DFT results

hybrid DFT (HSE06) gives a regular In atom (as a self-trapping site) near the interface of amorphous HfO2 on amorphous In3GaZn2O8 (3.1 Å from interface 1 in a-In₃GaZn₂O₈, coordinated by 5 O) (remark: one site in one model; shallow levels aren't counted) a q for E_VBM ≤ EF ≤ E_CBM in a-In₃GaZn₂O₈ of 0.00 e.